First-principles data

At the MACE-MPA-0 (machine-learned potential) level, In₂CO (P6̄m2, No. 187) shows an elastic constant C44 of 47.38 GPa, a Poisson's ratio (Hill average) of 0.354, a longitudinal speed of sound in a polycrystal of 4.497 km/s, a transverse speed of sound in a polycrystal of 2.135 km/s and an elastic Debye temperature of 285.7 K.
Experiment gives Ge (Fd-3m) a Poisson's ratio of 0.28 and a longitudinal speed of sound of 5.32 km/s. Experiment gives Ge (cubic, Fd-3m) a transverse speed of sound of 3.207 km/s (0 K). Experiment gives Ge (phase not stated) a Debye temperature of 374 K (low-temperature value). According to LDA, simple cubic germanium (Pm3̄m, No. 221) has an elastic constant C44 of 12.72 GPa, a Poisson's ratio (Hill average) of 0.352, a longitudinal speed of sound in a polycrystal of 4.340 km/s, a transverse speed of sound in a polycrystal of 2.072 km/s and an elastic Debye temperature of 261.1 K.